Computed values

Pb5S4Se (space group C2/m)
functional: LDA
shear modulus (Hill average): 36.11 GPa
Young's modulus (Hill average): 91.14 GPa
Poisson's ratio (Hill average): 0.262
longitudinal speed of sound in a polycrystal: 3.681 km/s
transverse speed of sound in a polycrystal: 2.091 km/s
elastic Debye temperature: 236.7 K

Ra2ScBiO6 (space group Fm-3m)
functional: r²SCAN
shear modulus (Hill average): 86.37 GPa
Young's modulus (Hill average): 213.1 GPa
Poisson's ratio (Hill average): 0.234
longitudinal speed of sound in a polycrystal: 5.334 km/s
transverse speed of sound in a polycrystal: 3.144 km/s

Zr3W2AlC2 (space group P3m1)
functional: SevenNet-0 (machine-learned potential)
shear modulus (Hill average): 50.42 GPa
Young's modulus (Hill average): 137.1 GPa
elastic constant C11: 226.9 GPa
elastic constant C12: 118.7 GPa
elastic constant C13: 136.2 GPa
elastic constant C33: 236.4 GPa

MgCdZnO3 (space group P3m1)
functional: PBEsol
shear modulus (Hill average): 28.59 GPa
Young's modulus (Hill average): 79.41 GPa
elastic constant C11: 164.0 GPa
elastic constant C12: 90.66 GPa
elastic constant C13: 87.59 GPa

ScYN2 (space group P2/m)
functional: PET-OMAD-S (machine-learned potential)
shear modulus (Hill average): 132.5 GPa
Young's modulus (Hill average): 316.1 GPa
Poisson's ratio (Hill average): 0.193
longitudinal speed of sound in a polycrystal: 8.124 km/s
transverse speed of sound in a polycrystal: 5.013 km/s
elastic Debye temperature: 704.8 K

CuAg (space group P-6m2)
functional: SevenNet-0 (machine-learned potential)
shear modulus (Hill average): 24.12 GPa
Young's modulus (Hill average): 67.03 GPa
elastic constant C11: 128.9 GPa
elastic constant C12: 89.99 GPa
elastic constant C13: 77.64 GPa
elastic constant C33: 165.4 GPa

Cu5Si (space group P-62m)
functional: PET-OMat-S (machine-learned potential)
shear modulus (Hill average): 46.58 GPa
Young's modulus (Hill average): 125.9 GPa
elastic constant C11: 200.2 GPa
elastic constant C12: 127.0 GPa
elastic constant C13: 94.08 GPa
elastic constant C33: 239.0 GPa

Cs2SrMnI6 (space group Fm-3m)
functional: MACE-MPA-0 (machine-learned potential)
shear modulus (Hill average): 8.72 GPa
Young's modulus (Hill average): 22.65 GPa
elastic constant C11: 33.30 GPa
elastic constant C12: 11.46 GPa
elastic constant C44: 7.50 GPa
highest zone-centre vibration of the computed cell: 135.4 cm⁻¹

B6P2AsSb3 (space group P3m1)
functional: SevenNet-l3i5 (machine-learned potential)
shear modulus (Hill average): 66.37 GPa
Young's modulus (Hill average): 165.6 GPa
elastic constant C11: 190.7 GPa
elastic constant C12: 63.51 GPa
elastic constant C13: 59.31 GPa
elastic constant C33: 242.7 GPa

AgAl5 (space group C2/m)
functional: EAM (force field)
shear modulus (Hill average): 26.40 GPa
Young's modulus (Hill average): 72.23 GPa
Poisson's ratio (Hill average): 0.368
longitudinal speed of sound in a polycrystal: 5.602 km/s
transverse speed of sound in a polycrystal: 2.559 km/s
elastic Debye temperature: 336.2 K

Pb4CdTe5 (space group I4/mmm)
functional: GFN1-xTB (tight binding)
shear modulus (Hill average): 32.83 GPa
Young's modulus (Hill average): 86.65 GPa
elastic constant C11: 137.2 GPa
elastic constant C12: 115.0 GPa
elastic constant C13: 17.86 GPa
elastic constant C33: 156.8 GPa

Mg4PdAl (space group I422)
functional: PET-OMat-S (machine-learned potential)
shear modulus (Hill average): 18.28 GPa
Young's modulus (Hill average): 49.53 GPa
elastic constant C11: 66.64 GPa
elastic constant C12: 59.47 GPa
elastic constant C13: 38.50 GPa
elastic constant C33: 107.1 GPa

Ca4Cu4SbAs3 (space group I4mm)
functional: SevenNet-l3i5 (machine-learned potential)
shear modulus (Hill average): 22.49 GPa
Young's modulus (Hill average): 58.63 GPa
highest zone-centre vibration of the computed cell: 195.2 cm⁻¹
energy of mixing from CaCuAs and CaCuSb in the P4/nmm structure: 20.29 meV/atom
Poisson's ratio (Hill average): 0.303
longitudinal speed of sound in a polycrystal: 3.944 km/s

Sc4HfZrIn2 (space group I4/mmm)
functional: MACE-MPA-0 (machine-learned potential)
shear modulus (Hill average): 41.65 GPa
Young's modulus (Hill average): 105.5 GPa
highest zone-centre vibration of the computed cell: 209.1 cm⁻¹
energy of mixing from Sc2ZrIn and Sc2HfIn in the P4/mmm structure: -0.269 meV/atom
Poisson's ratio (Hill average): 0.267
longitudinal speed of sound in a polycrystal: 4.619 km/s

In3PBi2 (space group P3m1)
functional: PBEsol
shear modulus (Hill average): 15.86 GPa
Young's modulus (Hill average): 42.20 GPa
elastic constant C11: 63.94 GPa
elastic constant C12: 31.65 GPa
elastic constant C13: 27.11 GPa
elastic constant C33: 74.07 GPa

CrFeB2 (space group Amm2)
functional: SevenNet-l3i5 (machine-learned potential)
shear modulus (Hill average): 122.4 GPa
Young's modulus (Hill average): 315.2 GPa
Poisson's ratio (Hill average): 0.287
longitudinal speed of sound in a polycrystal: 7.954 km/s
transverse speed of sound in a polycrystal: 4.344 km/s
elastic Debye temperature: 712.9 K